| compound | case | theory | remark | result |
|---|---|---|---|---|
| CF$_3$COOH adsorbate on non-crystalline SiO$_2$ with an areal density of 4.1 OH groups per nm² | coverage 0.69 × 10¹⁴ cm⁻², molecular state | r2SCAN+rVV10 | this method missed its lab check; one small patch, and a learned potential made the glass; the surface is metastable, as it has a lower form | adsorption energy (negative if bound) -1.03 eV |
| gas-phase reaction GaH2Me → GaH + CH4 | - | transition-state theory on PBE0-D3(BJ) | not checked against measurements | log10 of the high-pressure-limit rate constant in s⁻¹ at 200 °C -14.6; log10 of the high-pressure-limit rate constant in s⁻¹ at 300 °C -9.5; log10 of the high-pressure-limit rate constant in s⁻¹ at 400 °C -6.0 |
| gas-phase unimolecular decomposition of the InHFCl cation to InHF + Cl⁺ | - | ωB97M-V//ωB97X-D3(BJ) | not checked against measurements | ΔE$_{diss}$(0 K) 5.95 eV |
| S substituting for Si at the coincidence interface of tetragonal MoSi2(110) with bcc Ta(110) | 1 solute per 1.06 nm², 3:7 surface unit cell match, twist angle 24.7°, Ta strain 1.4% and -3.1% | DFT-PBEsol | not checked against measurements; an idealized interface, with no sites tried inside the Ta | impurity segregation energy at the most favourable site with respect to a substitutional lattice site in bulk MoSi$_2$ (negative = exothermic) -1.10 eV |